DFT results

cubic ScHfIrCu intermetallic (space group F-43m), (110) slab, 6.8 Å thick film by vdW-DF3-opt2 → D(E) averaged from about 0.2 eV below to about 0.2 eV above EF 0.660 states/eV per atom
orthorhombic scandium palladium phosphide ScPdP (space group Pnma), (001) slab, 14.9 Å thick film by PBEsol → E_vac − EF 3.2 eV
orthorhombic ordered WGe0.5Si1.5 (space group Immm), (010) slab, 4.0 Å thick film by PBEsol → D(E) averaged from about 0.2 eV below to about 0.2 eV above EF 1.068 states/eV per atom
orthorhombic yttrium iridium oxide Y3IrO7 (space group Cmcm) by PBEsol → net spin moment 0.2 Bohr magnetons per atom
rhombohedral indium selenide In3Se2 (space group R-3m), (10-11) slab, 10.5 Å thick film by r²SCAN → surface energy σ 0.5 J m⁻²
cubic HfTaIr6 intermetallic (space group Fm-3m) by PET-MAD-S 1.6 (machine-learned potential) → transverse elastic wave velocity in the polycrystal 3.046 km s⁻¹, Debye temperature from elastic constants 405.5 K
orthorhombic In2Ga2PSb3 (space group Amm2) by HSE06 → computed HOMO-LUMO gap 0.033 eV
Zr3MoRu2Si3 (space group Cm) by r²SCAN → D(E) averaged from about 0.4 eV below to about 0.4 eV above EF 0.344 states/eV per atom
Sc3In3Al2N8 (space group P3m1), Co substituting for Al (site 2 of 2), 1 in 4 by r²SCAN → total spin moment ms of the cell 4 Bohr magnetons, largest local magnetic moment (spin contribution) 2.693 Bohr magnetons
cubic HfZrMoIr intermetallic (space group F-43m), neutral V_Ir defect, 32-atom host supercell by PBEsol+DMFT → largest local d moment surviving at long times in the paramagnet 0.170 Bohr magnetons, highest instantaneous on-site magnetic moment of the d electrons 1.705 Bohr magnetons
orthorhombic manganese copper germanide MnCu5Ge2 (space group Amm2) by r²SCAN (remark: not the ground state) → volume 13 Å³ per atom
tetragonal Pt4NiAu intermetallic (space group P4/mmm) by r²SCAN (remark: doubtful) → DOS spin polarization near EF -24.79 %
Cd5S4Se (space group I-4), (100) surface, 9.3 Å film by r2SCAN+rVV10 → VBM depth below vacuum 6.0 eV
trigonal hafnium zirconium niobium sulfide Hf2ZrNb2S10 (space group P3m1), Bi_Nb defect (site 1 of 2), 1 out of 6 by HSE06+D3(BJ) (remark: doubtful: it includes the strain energy of another functional's geometry) → ΔE_sub 2.7 eV
tetragonal Y3AgGa12 intermetallic (space group P4/mmm), neutral V_Y defect (site 2 of 2), 32-atom cell, chemical potentials of the pure elements by r²SCAN → formation energy 2.8 eV
orthorhombic Pd2Al intermetallic (space group Pnma), (001) slab, 11.7 Å thick film by PBEsol → surface energy σ 1.9 J m⁻²
ZrSnS2Se2, Al substituting for Sn in a sheet, under -0.5% of biaxial strain in its plane, 25% Al by r²SCAN (remark: doubtful) → E_vac − EF 6.6 eV
rhombohedral Ru5Ni intermetallic (space group R32), (10-10) slab, 5.3 Å thick film by HSE06 → computed band gap 0.0 eV
tetragonal Y2ScIn2 intermetallic (space group P4/mbm), (101) slab, 7.6 Å thick film by r²SCAN → computed band gap 0.0 eV
Ca6In2O (space group Fm-3m) by r²SCAN → lattice parameter a 9.963 Å
monoclinic cadmium tin mercury telluride Cd3Sn4HgTe8 (space group C2/m), In_Sn defect (site 1 of 2), 1 out of 8 by r²SCAN → ΔE_sub -0.4 eV
Al2PAs (space group Pca21), (100) surface, 13.6 Å film by HSE06 → computed smallest valence-to-conduction band gap at the same k-point 2.057 eV
rhombohedral AgNCO (space group R3m), neutral H_i defect, 32-atom cell, chemical potentials of the pure elements by SevenNet-0 (machine-learned potential) (remark: doubtful: the cell's symmetry or starting geometry may have kept it from a lower structure) → formation energy 1.7 eV
monoclinic ScHfAu4 intermetallic (space group C2/m) by r²SCAN → volume 18 Å³ per atom
hexagonal potassium scandium oxide KScO2 (space group P6_3/mmc), (11-20) slab, 6.4 Å thick film by SG4 → electron affinity χ 0.8 eV
rhombohedral Cd4ZnSTe4 (space group R3m), (11-20) slab, 8.9 Å thick film by vdW-DF2 → electron affinity χ 4.4 eV
tetragonal zirconium nickel phosphide Zr4NiP (space group P4/mcc), (101) slab, 6.1 Å thick film by PBEsol+DMFT → largest local d moment surviving at long times in the paramagnet 0.056 Bohr magnetons, highest instantaneous on-site magnetic moment of the d electrons 1.077 Bohr magnetons, quasiparticle mass enhancement 1.028
monoclinic tantalum vanadium carbide Ta2V2C3 (space group C2/m), (001) slab, 10.0 Å thick film by PBEsol → E_vac − EF 3.9 eV
triclinic ZrSnGeSiO8 (space group P1) by HSE06@PBE → computed band gap 5.0 eV
tetragonal hafnium titanium oxide Hf2TiO6 (space group P4_2/mnm) by PBEsol (remark: without LO-TO splitting) → ω_max(Γ) 791 1/cm
In4AlP3Sb2 (space group I-4m2), (100) surface, 6.4 Å film by r²SCAN → surface energy σ 0.7 J m⁻²
LaIr2GeP (space group P4/nmm), (100) surface, 6.2 Å film by PBEsol → surface energy σ 1.4 J m⁻²